Formula & Symmetry & Case & Method & Remark & Formation energy [eV] \\
\hline
Sc$_6$ZrS$_8$ & Fm$\bar{3}$m & neutral Zr on the S site (5-fold site), 30-atom supercell, elemental reference states & LDA & doubtful: it includes the strain energy of another functional's geometry & 3.42 \\
Be$_{17}$Hf$_2$ & R$\bar{3}$m & neutral Hf vacancy defect, 38-atom supercell, Be-rich conditions & PET-MAD-S 1.6 (machine-learned potential) & - & 2.86 \\
CdZn$_5$S$_3$Se$_3$ & Cm & neutral S on the Se site (site 3 of 3), 36-atom supercell, elemental reference states & r2SCAN+D4 & - & -0.34 \\
Mg$_{14}$NbBi & P$\bar{6}$m2 & neutral Mg vacancy defect (next to 10 Mg and 2 Nb), 48-atom supercell, elemental reference states & vdW-DF2 & doubtful: it includes the strain energy of another functional's geometry & 0.98 \\
W$_2$MoS$_4$Te$_2$ & - & neutral Mo on the Te site (next to 1 Mo and 2 W) in a sheet, 27-atom supercell, elemental reference states & SCAN & doubtful: it includes the strain energy of another functional's geometry & 4.07 \\
ordered Hg$_{0.4}$Zn$_{0.6}$Se & Cm & neutral interstitial Se, 30-atom supercell, elemental reference states & r²SCAN & - & 1.77 \\
In$_3$PSb$_2$ & P3m1 & neutral In on the P site (site 1 of 2), 36-atom supercell, elemental reference states & PBEsol & doubtful & 1.42 \\
SrAuO2 & C2/m & neutral O vacancy (5-fold site), 24-atom cell, from the pure elements & LDA & doubtful: it includes the strain energy of another functional's geometry & 2.99 \\